DFT results

In experiments on B (phase not stated), the bulk modulus is 178 GPa. r2SCAN meta-GGA gives boron (space group C2/m) (spin-restricted) a bulk modulus of 213 GPa.
r²SCAN+rVV10 gives As₄La₃Sc (space group R3̄m) a formation energy of -1.7 eV/atom.
r2SCAN meta-GGA predicts that Mn₃MoN₄ (space group P4̄3m) has a largest atomic moment of 3.66 μB, a magnetisation of 0.00 T and a lead of parallel spins over the best other order of -393 meV per magnetic atom.
r2SCAN meta-GGA gives Cr₃Cu₃Nb₄ (space group P3̄m1) a largest atomic moment of 2.83 μB, a magnetisation of 0.00 T and a size of the spin polarisation at Fermi level of 0.00 %.
r²SCAN+rVV10 predicts that Ni₃PdSb₃ (space group R3̄m) (remark: the magnetic order is undecided) has a largest atomic moment of 0.40 μB, a magnetisation of 0.03 T, a size of the spin polarisation at Fermi level of 20 % and a lead of parallel spins over the best other order of 2 meV per magnetic atom.
r²SCAN+U gives BeMn2TeF4 (space group P-4) a largest altermagnetic splitting of 0.95 eV, a mean altermagnetic splitting of 0.390 eV and a lead of the best altermagnetic order over the best other of -0.1 meV per magnetic atom.
r²SCAN+rVV10 predicts that Ag₂CuO₄Sb (space group P2₁/c) has a density of 7.75 g/cm³, an energy above competing phases of 61 meV/atom and a cohesive energy of 3.97 eV/atom.
r2SCAN meta-GGA predicts that Al₄Ni₃O₁₂Y (space group Im3̄) has a density of 5.25 g/cm³, an energy above competing phases of 53 meV/atom and a cohesive energy of 5.83 eV/atom.
the relaxation of a second structure type (r²SCAN+rVV10) gives HgAuTe2 (space group C2/m) a calculated functional's gap in the chalcopyrite form of 0.00 eV.
r2SCAN meta-GGA gives Ga₂O₆Ru (space group Pnnm) a calculated band gap of 1.0 eV.
r²SCAN+rVV10 gives NbCO4 (space group C2/m) a calculated least direct gap of 3.18 eV.
r²SCAN+U+rVV10 gives nickel tetrachloroaluminate (space group C2/c) a volume of 24 Å³/atom.